Computed values

| formula | space group | system | functional | result |
|---|---|---|---|---|
| GaPO4 | I-4 | - | DFT-r2SCAN | lowest Γ-point phonon frequency excluding acoustic modes (imaginary reported as negative) 138.6 cm-1 |
| CsAuBr2Cl | Cm | biaxially strained by +2% in the (100) plane | DFT-PBEsol | longest Cs–X distance (X = first-shell neighbor) 3.998 angstrom; lattice strain perpendicular to the (100) planes -1.865 % |